Simulation summary

1. Fe4ZnN (C2/c): DFT (r2SCAN) volume magnetization μ0M 1.78 T, spin polarisation P(EF) -39 %
2. UCI (C2/m): r2SCAN+rVV10 intraband plasma frequency 0.75 eV, Fermi-surface rms average of vF 1.32 ×10⁵ m/s, ρλ 129 ×10⁻¹⁶ Ω m², lowest free-carrier plasma energy 0.06 eV, ħω_p (max) 1.18 eV, ρλ product along the best axis 52.8 ×10⁻¹⁶ Ω m²
3. SbP2O6 (Cmcm, no. 63): DFT (r2SCAN) electric field gradient Vzz at Sb -65.6 ×10²¹ V/m², (Vxx − Vyy)/Vzz at the Sb site 0.24, Sb NQCC (absolute value) 862 MHz, highest Sb NQR frequency 256 MHz, electric field gradient Vzz at P -7.05 ×10²¹ V/m², (Vxx − Vyy)/Vzz at the P site 0.26
4. HgSnPo (P4/nmm, no. 129): r2SCAN+rVV10 R(450 nm) 65 %, R(550 nm) 66 %, R(633 nm) 67 %, R(650 nm) 67 %